First-principles data

ZnNbCu4 (space group F-43m) by PET-OMat-S (machine-learned potential) => E_f 0.1 eV/atom
Ti2AgNiAl2 (space group P-6m2) by LDA => E_f -0.3 eV/atom
Zr2VCN2 (space group Cm) by HSE06 (remark: doubtful: it includes the strain energy of another functional's geometry) => E_f -0.9 eV/atom
Zr2FeIn (space group P4/mmm) by AM05 (remark: doubtful: it relaxed to a cell whose proportions differ from the given one's by over 8%) => E_f -0.2 eV/atom
ZrAuInSn (space group Pmmm) by SCAN => E_f -0.5 eV/atom
RbZnP (space group P4/nmm) by optPBE-vdW => E_f -0.4 eV/atom
Na2CdSiSe4 (space group I-4) by PBEsol+D3(BJ) (remark: doubtful: it includes the strain energy of another functional's geometry) => E_f -0.7 eV/atom
guanajuatite (bismuth selenide) by rVV10 => E_f -0.4 eV/atom [observed: Bi2Se3 (R-3m): formation enthalpy -140.2 kJ/mol (298 K)]